{"formula": "Cu₂Hg₄S₅", "sg": "Amm2", "xc": "DFT (r2SCAN)", "cell volume per atom [Å³ per atom]": 23.2}
{"formula": "YMgMn₄", "sg": "F4̄3m", "xc": "DFT (r2SCAN)", "cell volume per atom [Å³ per atom]": 18.7}
{"formula": "YRu₂PtSi₂", "sg": "Imma", "xc": "DFT (r2SCAN)", "cell volume per atom [Å³ per atom]": 16.0}
{"formula": "CaPt₂AuSi", "sg": "P4/nmm", "xc": "DFT (r2SCAN)", "cell volume per atom [Å³ per atom]": 18.4}